## Pd5GaP (P4/mmm), In substituting for Ga, 1 in 4
HSE06 results
density of states N(E) averaged over approximately E_F ± 0.4 eV: 0.128 states/eV per atom

## hexagonal HfNb₂WN₄ (hafnium niobium tungsten nitride) (P-6m2, no. 187)
HSE12s results
density of states N(E) averaged over approximately E_F ± 0.4 eV: 0.308 states/eV per atom

## V7SiAl4C4 (C2/m), close pair
SOGGA11 results
density of states N(E) averaged over approximately E_F ± 0.4 eV: 0.556 states/eV per atom

## rhombohedral intermetallic ZrNb₂Fe₉ (R-3m, no. 166), neutral Nb vacancy, cell size N_atoms = 36
r2SCAN results
density of states N(E) averaged over approximately E_F ± 0.4 eV: 0.665 states/eV per atom
spin polarisation of the electronic states near the Fermi level: -8.57 %
cell spin magnetic moment: 52.09 μB
largest single-site spin moment (m_max): 2.409 μB